First-principles data

When the N adatom on β-Si3N4(0001) bearing 6.0 NH2 and 6.0 NH groups per nm² (surface coverage 0.67 /nm²) is calculated with ωB97M-V//r²SCAN+rVV10 (remark: not checked against measurements; at best metastable, as a reacted form is lower in r2SCAN+rVV10; a bond of the surface opens), the binding energy to the surface (negative if bound) is -1.29 eV and the adsorption energy per half N2 molecule consumed, free N2 as reference is 3.72 eV.

We ran RPBE-D3//r²SCAN+rVV10 on HBr over fluorinated β-Ga2O3(010) bearing F at 2.9 nm⁻² in terminal and 8.7 nm⁻² in bridging sites (molecular adsorption, coverage 0.73 nm⁻²) (remark: not checked against measurements; the surface is metastable, as it has a lower form; at best metastable, as a reacted form is lower in r2SCAN+rVV10) and found that its binding energy to the surface (negative if bound) is -0.50 eV.

We ran r²SCAN+rVV10 on the Br adatom on hydroxylated monoclinic ZrO2(-111) with 4.5 bridging OH per nm² (surface coverage 0.75 /nm²) (remark: not checked against measurements) and found that its binding energy to the surface (negative if bound) is -1.21 eV and its adsorption energy per half Br2 molecule consumed, free Br2 as reference is -0.04 eV.

When MoOCl on Si-terminated tetragonal MoSi2(112) is calculated with optB88-vdW//rev-vdW-DF2 (remark: the same calculation in rev-vdW-DF2 missed its lab check), the ΔE_ads (negative for stable adsorption) is -5.59 eV and the formation energy relative to Mo(s), HCl(g), H2O(g) and H2(g) is -2.42 eV.

When AlMe3 adsorbed on hydroxylated hexagonal La2O3(0001), with 10.0 OH per nm² (molecular adsorption, coverage 0.83 nm⁻²) is calculated with r²SCAN+rVV10 (remark: not checked against measurements; one of several forms of this termination; counts from the monomer, though the vapour can be largely dimers; the surface is metastable, as it has a lower form; a bond of the surface opens), the binding energy to the surface (negative if bound) is -2.33 eV.

We ran r²SCAN+rVV10 on PhSH adsorbed on amorphous SiO2 with 4.1 Si-CH3 per nm² (molecular adsorption, coverage 0.69 nm⁻²) (remark: not checked against measurements; one small patch, and a learned potential made the glass) and found that its binding energy to the surface (negative if bound) is -0.76 eV.

When adsorbed F atom on C-precovered Mo(110), C precoverage 11.6 × 10¹⁴ cm⁻² (lateral cell area: 1.12 nm²) is calculated with rev-vdW-DF2 (remark: this method missed its lab check on clean surfaces; the surface itself rearranges; the layer rearranges into a lower form than its reference; the search may have missed a lower arrangement of the layer; may include a further rebuilding of the surface), the ΔE_ads (negative for stable adsorption) is -5.56 eV and the change in adsorption energy relative to the clean surface (positive = weaker binding) is -0.38 eV.

We ran rev-vdW-DF2//r²SCAN+rVV10 on SiH2(NHtBu)2 adsorbed on amorphous Al2O3 with 7.2 OH per nm² (molecular adsorption, coverage 0.45 nm⁻²) (remark: not checked against measurements; one small patch, and a learned potential made the glass; the surface is metastable, as it has a lower form) and found that its binding energy to the surface (negative if bound) is -1.16 eV.

We ran RPBE//rev-vdW-DF2 on CH3 adsorbed on CH3-covered Ir(111) (initial coverage 7.8 per nm²) (lateral cell area: 1.03 nm²) (remark: the same calculation in rev-vdW-DF2 missed its lab check on clean surfaces) and found that its ΔE_ads (negative for stable adsorption) is -0.15 eV and its change in adsorption energy relative to the clean surface (positive = weaker binding) is 1.53 eV.

When adsorbed SiF2I2 on Si-terminated NiSi2(111) is calculated with r²SCAN+rVV10//rev-vdW-DF2 (remark: the same calculation in rev-vdW-DF2 missed its lab check), the ΔE_ads (negative for stable adsorption) is -0.51 eV and the formation energy relative to HF(g), SiH4(g), HI(g) and H2(g) is -4.50 eV.

When acetylacetone (enol) adsorbed on hydroxylated monoclinic HfO2(001), with 7.6 bridging OH per nm² (molecular adsorption, coverage 0.95 nm⁻²) is calculated with RPA+rSE@PBEsol//r²SCAN+rVV10 (remark: not checked against measurements; at best metastable, as a reacted form is lower in r2SCAN+rVV10), the binding energy to the surface (negative if bound) is -1.18 eV.

When SiH4 adsorbed on Ni/Si-terminated NiSi(010) (axes b < a < c) is calculated with rev-vdW-DF2 (remark: this method missed its lab check; some starts fell apart, so it may be short-lived), the ΔE_ads (negative for stable adsorption) is -0.81 eV.

When MoF6 on H-covered Ru(0001) (θ_H = 1 ML, fcc hollows) (molecular adsorption, coverage 0.99 nm⁻²) is calculated with RPA@PBEsol//r²SCAN+rVV10 (remark: not checked against measurements), the binding energy to the surface (negative if bound) is -0.54 eV.

We ran r²SCAN+rVV10 on Si2H6 on fluorinated wurtzite ZnO(10-10) with 11.9 F/nm² (molecular adsorption, coverage 0.75 nm⁻²) (remark: not checked against measurements; the surface is metastable, as it has a lower form; at best metastable, as a reacted form is lower in r2SCAN+rVV10) and found that its binding energy to the surface (negative if bound) is -0.54 eV.

We ran r²SCAN+rVV10 on adsorbed N2O on clean InP(110) (molecular adsorption, coverage 0.68 nm⁻²) (remark: this method missed its lab check; at best metastable, as a reacted form is lower in r2SCAN+rVV10) and found that its binding energy to the surface (negative if bound) is -0.39 eV.

When Hf(NMe2)4 adsorbed on Si0.5Ge0.5(100), with OH on each dimer's Si and H on its Ge, on alternate sides of the row (molecular adsorption, coverage 0.82 nm⁻²) is calculated with r²SCAN+rVV10 (remark: not checked against measurements; one random arrangement of the alloy; at best metastable, as a reacted form is lower in r2SCAN+rVV10), the binding energy to the surface (negative if bound) is -1.20 eV.

We ran r²SCAN+rVV10 on SiH2(NHtBu)2 adsorbed on a free monolayer of MoS2 (molecular adsorption, coverage 0.72 nm⁻²) (remark: not checked against measurements) and found that its binding energy to the surface (negative if bound) is -0.65 eV.

We ran optB88-vdW//rev-vdW-DF2 on AlH(CH3)2 adsorbed on Al-terminated RuAl(100) precovered with 22.3 Ru per nm² (1.07 nm² cell) (remark: the same calculation in rev-vdW-DF2 missed its lab check on clean surfaces; a bond is so stretched that an adsorbate may be little more than its pieces; the program warned about an electronic state; an adsorbed state may be short-lived; it may split as it lands; the layer is metastable) and found that its ΔE_ads (negative for stable adsorption) is -4.04 eV and its change in adsorption energy relative to the clean surface (positive = weaker binding) is -2.07 eV.

When hexafluoroacetylacetone (enol) adsorbed on bare Ge(100), with buckled dimers (p(2×2)) (molecular adsorption, coverage 0.78 nm⁻²) is calculated with ωB97M-V//r²SCAN+rVV10 (remark: the same calculation in r2SCAN+rVV10 missed its lab check), the binding energy to the surface (negative if bound) is -2.22 eV.

When 1,3-dimethylimidazol-2-ylidene adsorbed on bare TiN(100) (molecular adsorption, coverage 0.86 nm⁻²) is calculated with vdW-DF2 (remark: the same calculation in r2SCAN+rVV10 missed its lab check), the binding energy to the surface (negative if bound) is -1.19 eV.

When HBr adsorbed on F-terminated Si(100)-(2×1) with one F per dimer atom (molecular adsorption, coverage 0.85 nm⁻²) is calculated with r²SCAN+rVV10 (remark: not checked against measurements), the binding energy to the surface (negative if bound) is -0.22 eV.

We ran r²SCAN+rVV10 on TiCl4 on GaN(0001) carrying F at a 3:4 ratio to the top Ga atoms (molecular adsorption, coverage 0.95 nm⁻²) (remark: not checked against measurements; partly dissociated, with a bond stretched by over 18%; the slab has an unscreened polarization field; a bond of the surface opens) and found that its binding energy to the surface (negative if bound) is -2.43 eV.

When Rh(C2H4)2(acac) adsorbed on Rh(211) precovered with 11.2 B per nm² (1.78 nm² cell, acac: acetylacetonate) is calculated with rev-vdW-DF2 (remark: this method missed its lab check on clean surfaces), the ΔE_ads (negative for stable adsorption) is -2.74 eV.

When NH3 adsorbed on bare bixbyite-structured In2O3(111) (molecular adsorption, coverage 0.56 nm⁻²) is calculated with ωB97M-V//r²SCAN+rVV10, the binding energy to the surface (negative if bound) is -1.07 eV.